| Compound | Space group | System | Theory | N(E) within ~0.2 eV of EF [states/eV per atom] | Spin polarization around the Fermi energy [%] | Maximum spin magnetic moment on a single atom [μB] |
|---|---|---|---|---|---|---|
| NiRhF₆ | No. 148 | +1.2% isotropic strain within the (0001) plane | DFT-LDA | 0.850 | -41.20 | 1.643 |
| Ti₂Ru | No. 164 | - | DFT (PBEsol) | 1.042 | -2.25 | 0.743 |